Compound & Symmetry & Theory & Hole effective mass m$_{h}$* harmonically averaged over directions [m0] \\
\hline
K$_{3}$HF$_{2}$ & Immm & EV93 & 2.954 \\
Mg$_{5}$Hg$_{3}$S$_{8}$ & P3m1 & DFT (PBEsol) & 0.347 \\
LiIn2AlCl6 (lithium indium aluminum chloride) & Fm-3m & r2SCAN meta-GGA & 0.856 \\
SrCaNI & P6$_{3}$mc & DFT-LDA & 5.293 \\